Computed values

formula & system & method & remark & result \\
\hline
gaseous MoO2I & name: iododioxomolybdenum & binary-encounter-Bethe (BEB) theory on Hartree-Fock orbitals with an ωB97M-V threshold & not checked against measurements & total electron impact ionisation cross-section at 10 eV 0.0450 Å²; total electron impact ionisation cross-section at 12 eV 0.622 Å² \\
gaseous SiF2(NEtMe) & name: (ethylmethylamido)difluorosilicon & binary-encounter-Bethe (BEB) theory on G0W0 levels//ωB97X-D3(BJ) & not checked against measurements & total electron impact ionisation cross-section at 10 eV 0.167 Å²; total electron impact ionisation cross-section at 12 eV 0.567 Å²; total electron impact ionisation cross-section at 15 eV 1.53 Å²; total electron impact ionisation cross-section at 20 eV 4.52 Å²; total electron impact ionisation cross-section at 30 eV 9.56 Å²; total electron impact ionisation cross-section at 50 eV 14.1 Å² \\
gaseous MoI5 & name: molybdenum pentaiodide & binary-encounter-Bethe (BEB) theory on G0W0 levels//ωB97X-D3(BJ) & not checked against measurements & total electron impact ionisation cross-section at 10 eV 1.52 Å²; total electron impact ionisation cross-section at 12 eV 5.20 Å²; total electron impact ionisation cross-section at 15 eV 12.2 Å²; total electron impact ionisation cross-section at 20 eV 20.7 Å²; total electron impact ionisation cross-section at 30 eV 30.0 Å²; total electron impact ionisation cross-section at 50 eV 34.5 Å² \\
gaseous GeHBr & name: bromogermylene & binary-encounter-Bethe (BEB) theory on G0W0 levels//ωB97X-D3(BJ) & not checked against measurements & total electron impact ionisation cross-section at 10 eV 0.112 Å²; total electron impact ionisation cross-section at 12 eV 0.821 Å²; total electron impact ionisation cross-section at 15 eV 2.55 Å²; total electron impact ionisation cross-section at 20 eV 4.86 Å²; total electron impact ionisation cross-section at 30 eV 7.50 Å²; total electron impact ionisation cross-section at 50 eV 8.91 Å² \\
gaseous SiCl2Br & name: bromodichlorosilyl radical & binary-encounter-Bethe (BEB) theory on G0W0 levels//ωB97X-D3(BJ) & not checked against measurements & total electron impact ionisation cross-section at 10 eV 0.0781 Å²; total electron impact ionisation cross-section at 12 eV 0.417 Å²; total electron impact ionisation cross-section at 15 eV 2.26 Å²; total electron impact ionisation cross-section at 20 eV 5.84 Å²; total electron impact ionisation cross-section at 30 eV 10.4 Å²; total electron impact ionisation cross-section at 50 eV 13.6 Å² \\
gaseous NiI(NH2) & name: amidoiodonickel & binary-encounter-Bethe (BEB) theory on Hartree-Fock orbitals with an ωB97M-V threshold & not checked against measurements & total electron impact ionisation cross-section at 10 eV 0.268 Å²; total electron impact ionisation cross-section at 12 eV 1.35 Å² \\
gaseous VI2 & name: vanadium diiodide & binary-encounter-Bethe (BEB) theory on Hartree-Fock orbitals with an ωB97M-V threshold & not checked against measurements; its ionization threshold is unsure & total electron impact ionisation cross-section at 10 eV 0.0720 Å²; total electron impact ionisation cross-section at 12 eV 1.66 Å²; total electron impact ionisation cross-section at 15 eV 4.58 Å²; total electron impact ionisation cross-section at 20 eV 8.20 Å²; total electron impact ionisation cross-section at 30 eV 12.0 Å² \\
gaseous RuI4 & name: ruthenium tetraiodide & binary-encounter-Bethe (BEB) theory on G0W0 levels//ωB97X-D3(BJ) & not checked against measurements & total electron impact ionisation cross-section at 10 eV 0.858 Å²; total electron impact ionisation cross-section at 12 eV 3.62 Å²; total electron impact ionisation cross-section at 15 eV 9.29 Å²; total electron impact ionisation cross-section at 20 eV 16.2 Å²; total electron impact ionisation cross-section at 30 eV 24.0 Å²; total electron impact ionisation cross-section at 50 eV 28.2 Å² \\
gaseous AlMe3(SMe2) & name: (dimethyl sulfide)trimethylaluminium & binary-encounter-Bethe (BEB) theory on G0W0 levels//ωB97X-D3(BJ) & not checked against measurements & total electron impact ionisation cross-section at 10 eV 0.229 Å²; total electron impact ionisation cross-section at 12 eV 1.25 Å²; total electron impact ionisation cross-section at 15 eV 4.04 Å²; total electron impact ionisation cross-section at 20 eV 9.70 Å²; total electron impact ionisation cross-section at 30 eV 17.5 Å²; total electron impact ionisation cross-section at 50 eV 23.1 Å² \\
gaseous PdH(acac) & name: (acetylacetonato)hydridopalladium & binary-encounter-Bethe (BEB) theory on G0W0 levels//ωB97X-D3(BJ) & not checked against measurements & total electron impact ionisation cross-section at 10 eV 0.309 Å²; total electron impact ionisation cross-section at 12 eV 1.39 Å²; total electron impact ionisation cross-section at 15 eV 3.65 Å²; total electron impact ionisation cross-section at 20 eV 8.47 Å²; total electron impact ionisation cross-section at 30 eV 15.4 Å²; total electron impact ionisation cross-section at 50 eV 21.3 Å² \\
gaseous GeH2(OH2) & name: aquadihydridogermanium & binary-encounter-Bethe (BEB) theory on G0W0 levels//ωB97X-D3(BJ) & not checked against measurements & total electron impact ionisation cross-section at 10 eV 0.497 Å²; total electron impact ionisation cross-section at 12 eV 1.31 Å²; total electron impact ionisation cross-section at 15 eV 2.53 Å²; total electron impact ionisation cross-section at 20 eV 4.26 Å²; total electron impact ionisation cross-section at 30 eV 6.41 Å²; total electron impact ionisation cross-section at 50 eV 7.68 Å² \\
gaseous IrI(CO) & name: carbonyliodoiridium & binary-encounter-Bethe (BEB) theory on Hartree-Fock orbitals with an ωB97M-V threshold & not checked against measurements; a ground state's spin is unsure & total electron impact ionisation cross-section at 10 eV 0.438 Å²; total electron impact ionisation cross-section at 12 eV 1.50 Å² \\
gaseous SbBr2 & name: antimony dibromide & binary-encounter-Bethe (BEB) theory on G0W0 levels//ωB97X-D3(BJ) & not checked against measurements & total electron impact ionisation cross-section at 10 eV 0.275 Å²; total electron impact ionisation cross-section at 12 eV 1.23 Å²; total electron impact ionisation cross-section at 15 eV 3.87 Å²; total electron impact ionisation cross-section at 20 eV 7.40 Å²; total electron impact ionisation cross-section at 30 eV 11.4 Å²; total electron impact ionisation cross-section at 50 eV 13.6 Å² \\